{"compound": "C30H24CoN4O14", "space_group": "P-1", "method": "r2SCAN+rVV10", "number of 2p electrons per nitrogen atom in filled states": 2.1, "normalized first moment of the occupied N 2p projected density of states about the VBM [eV]": -7.84, "number of 1s electrons per hydrogen atom in filled states": 0.6, "normalized first moment of the occupied H 1s projected density of states about the VBM [eV]": -7.62, "number of 3d electrons per cobalt atom in filled states": 7.2, "normalized first moment of the occupied Co 3d projected density of states about the VBM [eV]": -1.78}